compound, space group, case, theory, remark, result
tetragonal MgSc2Pd3, #123, "ε = +3.6% along [110], all other strain components zero", HSE06 hybrid DFT, doubtful, density of electronic states g(E) within roughly 0.2 eV on either side of the Fermi level 0.431 states/eV per atom
rhombohedral Ge5SSe3Te, #160, at 3 GPa, DFT (PBEsol), -, average volume per atom 21.0 Å³/atom
orthorhombic SrCuGa2Sn, #44, -, DFT-LDA, -, average volume per atom 20.4 Å³/atom
ilmenite-type zinc metagermanate, #148, -, HSE06 hybrid DFT, -, enthalpy of formation -1.64 eV/atom